amorphous 1:1:2 indium-gallium-zinc oxide, Zn atom (bonded to 4 O; 3.00 Å from the defect) at interstitial H (charge +1; as a hydroxyl; nearest metals Zn at 2.5 Å, Zn at 2.6 Å, Zn at 2.6 Å, Zn at 2.9 Å and Zn at 3.0 Å) / HSE06 on r2SCAN geometries (remark: such values missed their lab check; a learned potential made the glass; includes a lasting rearrangement of the glass) / nuclear quadrupole coupling constant C_Q of ⁶⁷Zn: -20.4 MHz
CoCp2 adsorbed on bare Ru(0001), molecularly adsorbed at 0.99 per nm² / rev-vdW-DF2 / shortest bond length between an C atom of the adsorbate and an Ru atom of the surface: 2.33 Å
tetragonal P4mm BaTiO3(001) ferroelectric capacitor with Pt(001) electrodes under short-circuit boundary conditions, 17 cation planes thick, ending in BaO, fcc Pt strained to fit the film, abrupt single-domain model / PBEsol on r2SCAN+rVV10 geometries (remark: the same calculation in r2SCAN+rVV10 missed its lab check; includes any change in the interface's bonding) / change in the interfacial barrier EC − EF on ferroelectric switching (P away from minus toward the electrode): -0.40 eV
the gas-phase dissociative ionization e⁻ + RuMeF → RuMe⁺ + F + 2 e⁻ / B2GP-PLYP-D3(BJ)//ωB97X-D3(BJ) (remark: not checked against measurements; a ground state's spin is unsure) / 0 K thermochemical threshold energy: 11.96 eV
amorphous ternary oxide containing gallium and zinc in a mole ratio of 5 to 1, Ga atom (bonded to 4 O at 1.82 to 1.90 Å), no defects, quench #2 / r2SCAN (remark: such values missed their lab check; a learned potential made the glass) / nuclear quadrupole coupling constant C_Q of ⁷¹Ga: -23.0 MHz / ηQ: 0.87
wurtzite aluminium nitride, Li substitutional on Al (Li(Al)), neutral charge state, spin moment 2 μB, defect density 1×10²⁰ cm⁻³ / r2SCAN + T-matrix and Boltzmann transport (remark: this method missed its lab check; leaves out scattering by the defect's spin or reorientation; the change in the bonds probably reaches beyond the atoms calculated; rough, as its electronic state depends on the k-points) / avg. phonon-defect scattering rate (ΔIFC only, f = 2 THz): 1.5 ns⁻¹ / avg. phonon-defect scattering rate (ΔIFC only, f = 3 THz): 8.7 ns⁻¹ / avg. phonon-defect scattering rate (ΔIFC only, f = 4 THz): 83 ns⁻¹ / avg. phonon-defect scattering rate (ΔIFC only, f = 6 THz): 190 ns⁻¹ / avg. phonon-defect scattering rate (ΔIFC only, f = 8 THz): 170 ns⁻¹ / avg. phonon-defect scattering rate (ΔIFC only, f = 12 THz): 140 ns⁻¹
hydrogenated amorphous silicon nitride (SiN:H) with 20% H (modelled as Si44N62H26), reaction Si-N + HF → Si-F + H-N of one molecule with one Si-N bond, at one 1.76 Å bond picked as typical, with the attacked Si bonded to 4 N, and the leaving N to 3 Si at angles of 120° and 122° to the bond / r2SCAN+rVV10 (remark: the glass is a bond-switching model; other bonds change too; the attacked bond doesn't fully break) / ΔE_ZPE for the reaction (starting from the free gas and the empty glass): 0.12 eV
α-cristobalite SiO2(101) with 4.9 single silanols per nm², etch step (*CH2)(*O)2SiF + HF(g) + H2O(g) → (*CH2)(*O)SiF2 + *OH + H2O(g) (HF breaking the Si-O back bond, with H2O as the proton's relay; CH2 in place of one of the site's O neighbours), 1.63 nm² cell / HSE06-D3(BJ)//r2SCAN+rVV10 (remark: r2SCAN+rVV10 missed its lab check on barriers) / energy barrier from the adsorbed reactants to the transition state: 1.54 eV / ΔE‡ measured from the separated reactants: 0.29 eV / reverse barrier from the adsorbed products: 0.50 eV
adsorbate-free Cu (111) facet, As atom (bonded to 3 Cu of the surface) of reacted AsCl3 (split into As (on Cu) and 3 × Cl (on Cu)), adsorbate coverage of 1.14 per nm² / PBEsol ΔSCF on r2SCAN+rVV10 geometries (remark: not checked against measurements; other products may be lower) / work-function-corrected As 3d5/2 binding energy shift vs. As with 3 bonded Cl neighbours in AsCl3 vapour (Φ of the adsorbate-free surface added): -6.16 eV
4H-carborundum (space group P63mc), complex formed by an O substitutional on C and an O substitutional on C (O(C)–O(C)), 4H polytype, charge -1, spin 1/2, on the hexagonal site of C and the hexagonal site of C, about C1 symmetry, nucleus: O with 3 Si at 1.67 to 1.92 Å, part of the defect, 1.86 Å from the atom with the most spin / DD-PBE0 on HSE06 geometries / isotropic part of the ¹⁷O hyperfine tensor: -8.25 MHz / anisotropic part b of the ¹⁷O hyperfine interaction (A∥ = a_iso + 2b): -3.90 MHz / quadrupolar coupling constant χ of oxygen-17: 3.79 MHz / site spin magnetisation (Voronoi-cell integration): 0.028 electrons
F-terminated m-ZrO2(-111) (18.0 F nm⁻²), reaction Zr* + 4 F* + 4 SiH4(g) → Zr vacancy + ZrH4(g) + 4 SiH3F(g) at a top Zr atom (originally bonded to already come out onto the surface, 6.4 Å from its site, and has 6 F), rebuilt surface geometry, in-plane cell area 1.33 nm² / ωB97M-V//r2SCAN+rVV10 (remark: r2SCAN+rVV10 missed its lab check on which materials etch; the surface has many rebuilt forms, and lower ones may exist; the surface is metastable, as it has a lower form) / overall reaction energy, normalized per atom removed: 7.30 eV
SiO2 film on the Si(001) substrate, O atom (bonded to 2 Si at 1.62 to 1.63 Å with an angle of 148°; 2.0 Å from the defect's centre; 0.7 Å into the Si from the interface) at a Si dangling bond (backed by two Si and one O) with added F (charge 0; 0.7 Å into the Si from the interface) in a stack / HSE06 (remark: one small model of the interface) / ground-state intrinsic atomic orbital (IAO) charge on the oxygen atom: -0.89 e
adsorbed CH3CH2CH2CH on Si-terminated NbSi2(10-12) / RPBE//rev-vdW-DF2 (remark: the same calculation in rev-vdW-DF2 missed its lab check) / E_f (vs. CH4(g), H2(g)): 3.50 eV
breaking of the Si–C bond in Si(OH)3-CH2SiH3 (model cluster for SiC or SiCO) by aqueous H3PO4, dissociative route in 1 M etchant with 3 extra explicit solvent waters / PBE0-D3(BJ)/SMD//B3LYP-D4 (remark: this method missed its lab check) / largest free energy barrier at 25 °C measured from the reactants or any preceding minimum: 136.6 kJ mol⁻¹ / log10 of the reaction rate per bond in 1/s from the Eyring equation at 25 °C with 1 M etchant: -11.1
monoclinic hafnium dioxide (space group P21/c), mean over all directions / r2SCAN + Boltzmann transport (3- and 4-phonon and isotope scattering) (remark: not checked against measurements; the host's anharmonic force constants fit less well than usual) / thermal conductivity (lattice part, 200 K): 21.7 W/(m K) / thermal conductivity (lattice part, 300 K): 13.0 W/(m K) / thermal conductivity (lattice part, 400 K): 9.48 W/(m K) / thermal conductivity (lattice part, 600 K): 6.29 W/(m K) [expt.: thermal conductivity 1.67 W/(m K) (monoclinic, 311 K)]
zirconium tin carbide MAX phase (space group P63/mmc), r2SCAN-optimized geometry / LAK / specific Sharvin conductance, (0001) plane: 0.348 ×10¹⁵ S/m² / specific Sharvin conductance, (10-10) plane: 0.554 ×10¹⁵ S/m² / specific Sharvin conductance, (11-20) plane: 0.559 ×10¹⁵ S/m² / specific Sharvin conductance, (10-11) plane: 0.555 ×10¹⁵ S/m²
bare W(110), reaction WCl5 → WCl5* (between the inhibitors) at a full inhibitor layer of bis(dimethylamino)dimethylsilane (bound by SiMe2(NMe2)2 → SiC4H12N* + C2H6N*; 1.3 per nm²), 1.48 nm² cell, gas at 10 Pa / transition-state theory on optB88-vdW//r2SCAN+rVV10 (remark: not checked against measurements; from a constrained structure, not a true saddle; the adsorbed precursor is ionized, so this holds only at about one per cell; the top may be a constrained point on the way into the layer; with estimated vibrations) / lg(k/s⁻¹) for the reaction starting from the adsorbed state, 400 °C: 9.9
H-covered Si(001)-2×1, reaction H* + H* → H2(g) (recombinative desorption; both atoms leave one Si atom) with both atoms from the first of two neighbouring top atoms that aren't dimerised (SiH-H and GeH-H), A = 2.36 nm² per surface cell / r2SCAN+rVV10 (remark: not checked against measurements; includes a rearrangement after desorption) / product desorption energy: -0.22 eV
amorphous 2:1:1 indium-gallium-zinc oxide, O atom (bonded to 1 In, 1 Ga and 1 Zn; 2.46 Å from the defect) at interstitial H (charge -1; as H on metal; nearest metals In at 1.8 Å, In at 1.9 Å, Ga at 2.8 Å, In at 3.4 Å and Ga at 3.5 Å) / r2SCAN (remark: not checked against measurements; a learned potential made the glass; usually not the lowest form at this charge; without the cell's charged background, about 0.2 eV higher per unit of positive charge; with the core hole its sign may differ) / initial-state O 1s core-level binding energy shift relative to the O average in the defect-free film: -0.46 eV / ΔEB(O 1s, initial state) with respect to the same site in the defect-free cell: -0.19 eV
aqueous-phase acidic hydrolysis of the silicon–nitrogen bond by H3O⁺ in silicon nitride modeled as the Si(NH2)2F-NH2 cluster, extra explicit waters: 3, etchant: 1 M, mechanism: associative / DLPNO-CCSD(T)/CBS//B3LYP-D4 plus ωB97M-V/SMD solvation (remark: this method missed its lab check; the change with temperature is unreliable; ωB97M-V's Si-N barriers are far below those from measured etch rates) / log10 of the reaction rate per bond in 1/s from the Eyring equation at 80 °C with 1 M etchant: 4.7 / log10 of the reaction rate per bond in 1/s from the Eyring equation at 160 °C with 1 M etchant: 5.9
Ga2Li3 (space group R-3m), r2SCAN-optimized geometry / LAK / resistivity–mean free path product for transport along a, constant-λ approximation: 14.4 ×10⁻¹⁶ Ω m² / c-axis ρ₀λ figure of merit in the constant-mean-free-path approximation: 17.9 ×10⁻¹⁶ Ω m² / constant-mean-free-path ρλ (harmonic mean over the three principal axes): 15.4 ×10⁻¹⁶ Ω m²
the gas-phase reaction MoCl5 + cyclo[NHSiH2NHSiH2] → Mo(NHSiH2NHSiH2Cl)Cl4, second reactant: a molecular model of a silazane ring of two Si; surface modeled: silicon nitride / ωB97X-D3(BJ) / separation in the product of the molybdenum and chlorine atoms whose bond was cleaved: 4.49 Å / MBO(Mo···Cl) for the cleaved bond in the product: 0.00 / r(Mo–N) for the bond formed in the product: 1.86 Å / product Mayer bond order for the newly created Mo–N bond: 1.30 / r(Si–Cl) for the bond formed in the product: 2.06 Å / product Mayer bond order for the newly created Si–Cl bond: 1.11
Cl substituting for Si at the (114)[1-10] symmetric tilt grain boundary in C11b MoSi2, substituting for Si 2.5 Å from the boundary plane, one solute atom per 0.81 nm² / r2SCAN (remark: not checked against measurements) / energy change on moving the solute from a substitutional site in bulk MoSi2 to the segregation site: -0.73 eV
O-substituted wurtzite Ga0.75Sc0.25N (anion-site fraction 6.25%) with compensating cation vacancies (cation-site fraction 2.08%), zero pressure, one Ga35Sc12N45O3 SQS / LDA (remark: not checked against measurements) / unit-cell parameter a: 3.240 Å / cell parameter c: 5.146 Å
oxygen vacancy (V_O) in amorphous indium zinc oxide with In:Zn = 5:1, realization no. 7 of the 174-atom cell / HSE06 (relaxed in HSE06) (remark: a learned potential made the glass; not checked against measurements; the highest saddle's energy is only estimated; corrected for the glass's own relaxation) / macroscopic migration barrier, highest saddle on the easiest long-range path minus deepest-site energy, q = +2: 0.82 eV
near-interface W_Ga plus H in an a-SiO2/a-InGaZnO4 stack, 2.7 Å into the a-InGaZnO4 from interface 1 / HISS (remark: one site in one model; a metastable level in HSE06; the glass itself may hold the carrier; includes a wider rearrangement of the stack; the same calculation in HSE06 missed its lab check) / (+2/+1) charge transition level above the VBM of amorphous InGaZnO4: 3.08 eV
amorphous 1:1:4 indium-gallium-zinc oxide, O atom (neighbours Ga at 1.83 Å (which has 4 O), Zn at 1.92 Å (4 O), Zn at 1.98 Å (4 O)), pristine, quenched model 2, 1 eV broadening, energies calibrated against the measured ZnO peak / r2SCAN with a full core hole (remark: such values missed their lab check; a learned potential made the glass) / O K-edge absorption onset at a cross section of 0.25 Mb: 532.29 eV / O K-edge XAS centroid (528–548 eV): 538.46 eV / O K-edge XANES peak energy (peak 1 of 2): 534.5 eV / O K-edge NEXAFS peak energy (2nd peak out of 2): 537.0 eV
the first transition state in the aqueous cleavage of the Ge-O bond of GeCl2(OH)-OGeH3 (a cluster model of GeO2) by H2O2 (keeping its O-O bond), 3 further explicit waters, etchant at 1 mol/L, associative path; at this point: Ge-O forms and H transfer / ωB97M-V/SMD//B3LYP-D4 / Ge-O WBO (bond to leaving group): 0.73 / net atomic charge of the germanium centre from intrinsic atomic orbitals: 1.42 e / IAO charge on the leaving O: -0.90 e / WBI(Ge–O, forming): 0.35
amorphous In-Ga-Zn oxide (In:Ga:Zn = 2:1:2), Zn atom (bonded to 5 O at 2.00 to 2.33 Å), defect-free, quenched sample 4 / HSE06 on r2SCAN geometries (remark: such values missed their lab check; a learned potential made the glass) / nuclear quadrupole coupling constant C_Q of ⁶⁷Zn: -19.3 MHz
amorphous InGaZnO4 of low density (5.53 g/cm³), Zn atom (with a share of the trapped electrons; neighbours O at 1.97, 2.06 and 2.09 Å; nearest metal In at 2.58 Å; 2.43 Å from the defect) at interstitial H (charge -1; as a hydroxyl; nearest metals Zn at 2.4 Å, Zn at 2.5 Å, Zn at 2.7 Å, In at 3.2 Å and Ga at 3.3 Å) / r2SCAN ΔSCF (remark: not checked against measurements; a learned potential made the glass; it may ionize in a larger cell; metals trap two of the electrons, and in HSE06 such forms are almost never as stable as charge +1; includes a lasting rearrangement of the glass; without the cell's charged background, about 0.2 eV higher per unit of positive charge) / Zn 2p core-level binding energy shift relative to the Zn average in the defect-free film: -0.15 eV
[Pb(HO2)(H2O2)(OH)(H2O)] species in an aqueous medium, seesaw, singlet, ligand bound by 1 O and 1 OH, protonated at O ×2 and coordinated O; ligand, in any protonation state: peroxide / B3LYP-D4/C-PCM with 12 explicit outer waters / mean Pb–O_ligand bond distance: 2.332 Å / mean bond length from Pb to the ligand's OH: 2.791 Å / mean bond length ⟨Pb–OH⟩: 2.318 Å / average Pb–OH₂ bond length: 2.555 Å / number of solute–outer water hydrogen bonds with the solute as donor: 3 / nHB accepted from outer-shell waters: 5
F_Pd defect 2.3 Å below the Pd(111) surface / RPBE on rescaled rev-vdW-DF2 geometries (remark: the same calculation in rev-vdW-DF2 missed its lab check on pure metals) / energy to replace one palladium atom with fluorine, referred to gaseous HF less half a molecule of H2 and to solid palladium: 2.90 eV / segregation energy E_seg with respect to the same type of site at a depth of 4.5 Å (negative if this site is favoured): 0.03 eV